Calculated properties

compound & symmetry & system & functional & remark & result \\
\hline
HfZrO$_4$ & Pc, no. 7 & W$_{\mathrm{Hf}}$–Mg$_{\mathrm{Hf}}$ center, polar orthorhombic phase, Hf and Zr in alternate (001) planes, charge -1, spin 1/2, about C1 symmetry, nucleus: Mg with 6 O at 2.07 to 2.26 Å, part of the defect, 3.64 Å from the atom with the most spin & DD-PBE0 on HSE06 geometries & the sign means little, as η is near 1 & ²⁵Mg NQCC -4.71 MHz \\
GaN & - & Mg$_{\mathrm{Ga}}$–Ca$_{\mathrm{Ga}}$ center, charge 0, spin 1, about C1 symmetry, nucleus: Mg with 4 N at 2.00 to 2.09 Å, part of the defect, 2.09 Å from the atom with the most spin & PBEsol on HSE06 geometries & - & ²⁵Mg NQCC 8.84 MHz; ∫(ρ↑ − ρ↓) dV over the atom's Voronoi cell 0.003 electrons \\
theta-Al$_2$O$_3$ & - & Mg$_{\mathrm{Al}}$ center, charge 0, spin 1/2, on the Al site with 6 O at a mean 1.93 Å, about C1 symmetry, nucleus: Mg with 6 O at 1.96 to 2.12 Å, part of the defect, 2.12 Å from the atom with the most spin & r2SCAN on HSE06 geometries & HSE06, which gave the structure, may spread the hole too far & ²⁵Mg NQCC 6.52 MHz; ∫(ρ↑ − ρ↓) dV over the atom's Voronoi cell -0.004 electrons \\
MgO & - & Hg$_{\mathrm{Mg}}$ center, charge +1, spin 1/2, about D4h symmetry, nucleus: Mg with 6 O at 1.99 to 2.12 Å, 4.28 Å from the atom with the most spin, mean of 2 alike & HSE06 & - & ²⁵Mg NQCC -6.65 MHz; quadrupolar asymmetry parameter η$_Q$ 0.00; ∫(ρ↑ − ρ↓) dV over the atom's Voronoi cell -0.001 electrons \\
AlN & - & Mg$_{\mathrm{Al}}$–Mg$_{\mathrm{Al}}$ center, charge -1, spin 1/2, about Cs symmetry, nucleus: Mg with 4 N at 2.00 to 2.07 Å, part of the defect, 2.07 Å from the atom with the most spin & HSE06 & - & ²⁵Mg NQCC 9.48 MHz; quadrupolar asymmetry parameter η$_Q$ 0.76; ∫(ρ↑ − ρ↓) dV over the atom's Voronoi cell 0.009 electrons; s contribution to the site's PAW-sphere spin magnetisation -0.002 electrons; net p-electron spin within the atom's projector augmented-wave sphere 0.003 electrons; d-projected spin magnetization within the atom's PAW sphere 0.003 electrons \\
4H-SiC & P6$_3$mc, no. 186 & Mg$_{\mathrm{Si}}$–Al$_{\mathrm{Si}}$ center, 4H polytype, charge 0, spin 3/2, on the hexagonal site of Si and the quasi-cubic site of Si, about Cs symmetry, nucleus: Mg with 4 C at 2.10 to 2.13 Å, part of the defect, 2.1 Å from the atom with the most spin & r2SCAN on HSE06 geometries & - & ²⁵Mg NQCC 1.32 MHz; ∫(ρ↑ − ρ↓) dV over the atom's Voronoi cell 0.148 electrons \\
cubic diamond (C) & - & O$_{\mathrm{C}}$–Mg$_{\mathrm{C}}$ center, charge +2, spin 1, about C3v symmetry, nucleus: Mg with 1 O at 1.77 Å and 11 C at 1.87 to 2.57 Å, part of the defect, 1.87 Å from the atom with the most spin & r2SCAN on HSE06 geometries & - & ²⁵Mg NQCC -4.31 MHz; ∫(ρ↑ − ρ↓) dV over the atom's Voronoi cell 0.120 electrons \\
InGaZnO$_4$ & P2/m, no. 10 & Mg$_{\mathrm{Zn}}$–Li$_{\mathrm{Zn}}$ center, Ga and Zn ordered in rows, charge +1, spin 1, about Cs symmetry, nucleus: Mg with 5 O at 1.97 to 2.17 Å, part of the defect, 4.11 Å from the atom with the most spin & PBEsol on HSE06 geometries & - & ²⁵Mg NQCC -2.33 MHz; ∫(ρ↑ − ρ↓) dV over the atom's Voronoi cell 0.000 electrons \\
h-BN & P6$_3$/mmc, no. 194 & Mg$_{\mathrm{B}}$–Mg$_{\mathrm{B}}$ center, at the measured lattice, charge -1, spin 1/2, about C1 symmetry, nucleus: Mg with 4 N at 1.92 to 2.27 Å, part of the defect, 1.92 Å from the atom with the most spin & DD-PBE0 on HSE06 geometries & this charge is never the stable one; the sign means little, as η is near 1 & ²⁵Mg NQCC 11.1 MHz \\
beta-Ga$_2$O$_3$ & C2/m, no. 12 & Mg$_{\mathrm{Ga}}$–F$_{\mathrm{O}}$ center, charge +1, spin 1/2, on the O site with 3 Ga at a mean 1.91 Å and the Ga site with 6 O at a mean 2.00 Å, about C1 symmetry, nucleus: Mg with 5 O at 1.96 to 2.13 Å and 1 F at 2.11 Å, part of the defect, 2.13 Å from the atom with the most spin & DD-PBE0 on HSE06 geometries & - & ²⁵Mg NQCC -10.8 MHz; ∫(ρ↑ − ρ↓) dV over the atom's Voronoi cell -0.004 electrons \\